First-principles data

| compound | system | functional | remark | result |
|---|---|---|---|---|
| bare Mo(110) | reaction [C4H9O3P]H* + MoO2Cl2 → [C4H9O3P]MoO2Cl* + HCl at a full inhibitor layer of butylphosphonic acid (bound by BuPO3H2 → PC4H10O3* + ½ H2; 5.9 per nm²), less one molecule per cell,, 1.54 nm² cell | r²SCAN+rVV10 | not checked against measurements; the reference layer relaxed to a lower form | reaction energy (from the separated reactants to the separated products) 0.40 eV |
| elementary step SiI2OCH(CH2N(CH3)2)(CH3)* → SiI2* + dmap* over Ni-terminated δ-Ni2Si(100) in the b < a < c setting | dmap: 1-dimethylamino-2-propoxide | rev-vdW-DF2 | not checked against measurements; a bond is so stretched that an adsorbate may be little more than its pieces | reaction energy (each species adsorbed separately) 0.18 eV |
| otherwise hydrogen-terminated Si(001) 2x1 surface | reaction GeH3* → GeH* + H2(g) (elimination from an adsorbed fragment; the group's H leaves with one of its own H atoms) at the two atoms of one dimer (Si-GeH3 and Si-H), 2.36 nm² supercell | RPBE//r²SCAN+rVV10 | not checked against measurements; the surface rearranged as it relaxed | reaction energy (to the separated products) 1.33 eV; reaction energy (to the adsorbed products, before desorption) 1.25 eV; desorption energy of the gaseous product 0.08 eV |
| the reaction CH3C(CH2)CHC(CH3)CH2O* → CH3C(CH)CHC(CH3)CH2O* + H* on Ru(10-11) | - | rev-vdW-DF2 | not checked against measurements | reaction energy (each species adsorbed separately) -0.54 eV |
| reaction Ru(CH3NC(CH3)NCH2)(Me-amd)* → Ru(Me-amd)* + CH3NC(CH3)NCH2* on Al-terminated RuAl(100) | Me-amd: N,N'-dimethylacetamidinate | RPBE//rev-vdW-DF2 | this method puts whole depositions too far uphill | reaction energy (each species adsorbed separately) -0.01 eV |
| reaction Al(dmap)Cl2* → Al(dmap)Cl* + Cl* on Al/Ni-terminated NiAl(110) | dmap: 1-dimethylamino-2-propoxide | r²SCAN+rVV10//rev-vdW-DF2 | this method puts whole depositions too far uphill; an adsorbate has partly split | reaction energy (each species adsorbed separately) 0.05 eV |
| amorphous HfO2 film surface with an areal OH density of 6.7/nm² | reaction O-H* + HfCp(NMe2)3 → O-Hf(C5H5)(NMe2)2* + HNMe2 (HfCp(NMe2)3 = (cyclopentadienyl)tris(dimethylamido)hafnium) at a full inhibitor layer of methanesulfonic acid (bound by MeSO3H + OH* → CH3SO3* + H2O; 4.2 per nm²), less one molecule per cell,, surface cell area 1.19 nm² | HSE06-D3(BJ)//r²SCAN+rVV10 | not checked against measurements; one patch of a glass that a learned potential made; the reference layer relaxed to a lower form | reaction energy (from the separated reactants to the separated products) 0.28 eV |
| the reaction SiF3N(CH3)2* → SiF2N(CH3)2* + F* on Si-terminated hexagonal MoSi2(10-11) | - | rev-vdW-DF2 | not checked against measurements | reaction energy (each species adsorbed separately) -0.66 eV |
| the reaction CH3CH2C* → CH3CHC* + H* on N-terminated ε-TaN(10-11) | - | r²SCAN+rVV10//rev-vdW-DF2 | not checked against measurements | reaction energy (each species adsorbed separately) -0.39 eV |
| Re(0001) at a terrace loading of 1.0 F/nm² | etch step *ReF + *F → ReF2(g) (the Re is an adatom, and takes F from the terrace), 1.05 nm² supercell | rev-vdW-DF2//r²SCAN+rVV10 | not checked against measurements | reaction energy (to the adsorbed products, before desorption) -0.13 eV |
| reaction C6H6* → CHCHCHCHCHCH* on Ni(111) | - | RPBE//rev-vdW-DF2 | not checked against measurements | reaction energy (each species adsorbed separately) 0.99 eV |
| clean tungsten (110) surface | reaction Et2S2 → C2H5S* + C2H5S* (Et2S2 = diethyl disulfide), surface cell area 1.13 nm² | rev-vdW-DF2//r²SCAN+rVV10 | not checked against measurements | reaction energy (from the separated reactants to the adsorbed products, with the surface annealed) -4.95 eV |
| elementary step CHCHCHCHCH* → CHCHCCHCH* + H* over the silicon-terminated (021) facet of C49-phase TiSi2 (axis convention a < c < b) | - | optB88-vdW//rev-vdW-DF2 | not checked against measurements | reaction energy (each species adsorbed separately) -0.90 eV |
| reaction Pt(acac)* → Pt(CH3C(O)CHC(CH2)O)* + H* on Pt(111) | acac: acetylacetonate | r²SCAN+rVV10//rev-vdW-DF2 | this method puts whole depositions too far uphill | reaction energy (each species adsorbed separately) -0.56 eV |
| the reaction RhI3* → RhI2* + I* on Rh(111) | - | optB88-vdW//rev-vdW-DF2 | this method puts whole depositions too far uphill | reaction energy (each species adsorbed separately) -0.05 eV |
| β-Si3N4(0001), surface coverage 6.0 NH2 nm⁻² and 6.0 NH nm⁻² | reaction N-H* + N-SiH(NMe2)2* → (N)2SiH(NMe2)* + HNMe2 (later ligand exchange; following N-H* + SiH(NMe2)3 → N-SiH(NMe2)2* + HNMe2; the grafted Si is bonded to one NH of the surface), 1.50 nm² supercell | HSE06-D3(BJ)//r²SCAN+rVV10 | not checked against measurements; may be largely strain | reaction energy (to the separated products) 1.38 eV; reaction energy (to the adsorbed products, before desorption) 1.08 eV; desorption energy of the gaseous product 0.31 eV |
| SiH_ads → H_ads + Si_ads on the (111) surface of iridium | - | rev-vdW-DF2 | not checked against measurements | reaction energy (each species adsorbed separately) 0.00 eV |
| the reaction CH2CCC* → CH2C* + C2* on Ni/Si-terminated NiSi(111) precovered with 13.0 Si per nm² | 1.16 nm² cell | r²SCAN+rVV10//rev-vdW-DF2 | not checked against measurements; the surface itself rearranges | reaction energy (each species adsorbed separately) 0.24 eV |
| HfAl2O5 (amorphous) | reaction Al-O + HF → Al-F + H-O of one molecule with one Al-O bond, averaged over 3 representative bonds | r²SCAN on r²SCAN+rVV10 geometries | the same calculation in r2SCAN+rVV10 missed its lab check on reaction energies; a learned potential made the glass; the search is unsure in glasses with a metal; many such bonds gave no path; at some sites the attacked bond doesn't fully break | reaction energy (from the free gas and the empty glass, negative if favourable) -0.14 eV |
| the reaction Nb(CH3)2Cl2* → Nb(CH3)Cl2* + CH3* on Si-terminated NbSi2(10-12) | - | optB88-vdW//rev-vdW-DF2 | this method puts whole depositions too far uphill; the surface itself rearranges | reaction energy (each species adsorbed separately) -1.02 eV |
| reaction Hf(HN(CH3)2)(N(CH3)2)N* → Hf(N(CH3)2)N* + HN(CH3)2* on Hf/N-terminated HfN(100) | - | r²SCAN+rVV10//rev-vdW-DF2 | this method puts whole depositions too far uphill; the program warned about an electronic state | reaction energy (each species adsorbed separately) 0.22 eV |
| OH-covered a-SiO2 with 4.1 OH nm⁻² | reaction O-H* + O-ZrCl3* → (O)2ZrCl2* + HCl (later ligand exchange; following O-H* + ZrCl4 → O-ZrCl3* + HCl; the grafted Zr is bonded to one O and one OH of the surface), 1.45 nm² supercell | HSE06-D3(BJ)//r²SCAN+rVV10 | not checked against measurements; one patch of a glass that a learned potential made | reaction energy (to the separated products) 0.80 eV; reaction energy (to the adsorbed products, before desorption) 0.51 eV; desorption energy of the gaseous product 0.29 eV |
| reaction acac* → CH3C(O)CHC(CH2)O* + H* on Al-terminated θ-CuAl2(001) | acac: acetylacetonate | RPBE//rev-vdW-DF2 | not checked against measurements; the surface itself rearranges | reaction energy (each species adsorbed separately) 0.06 eV |
| reaction SiBr2N(CH3)2* → SiBrN(CH3)2* + Br* on Si-terminated ZrSi2(021) (axes c < a < b) | - | optB88-vdW//rev-vdW-DF2 | not checked against measurements | reaction energy (each species adsorbed separately) -0.71 eV |